Simulation summary

Within r²SCAN, the complex formed by the carbon interstitial and the fluorine interstitial in diamond cubic silicon (space group Fd-3m, No. 227) (lowest-energy structure taken separately for each charge) is found to have a relaxation volume (charge state -1, electron reservoir at the VBM) of 14.1 Å³, a relaxation volume (charge state -1, electron reservoir at the CBM) of 16.9 Å³, a (dE_f/dε_∥)_min over orientations, (001) biaxial strain, tension positive, q = -1, E_F = E_VBM of -195 meV/%, a biaxial strain coefficient of the defect formation energy ((001) plane, tensile positive), highest value over all orientations, charge state -1, Fermi energy at the valence-band edge of 68 meV/%, a strain derivative of the defect formation energy for uniaxial stress along [110] (tensile strain positive), charge state -1, E_F at the VBM, minimum over defect orientations of -119 meV/% and a maximum strain derivative of the defect formation energy over orientations, uniaxial tension along [110], charge state -1, Fermi level at the VBM of 69 meV/%.